Calculated properties

- Y3PS2 (space group P-3m1), (11-20) surface, 7.8 Å film: r2SCAN E_surf 1.34 J/m2
- Ba2SrZn (space group P4mm), (110) surface, 11.4 Å film: PBEsol E_surf 0.42 J/m2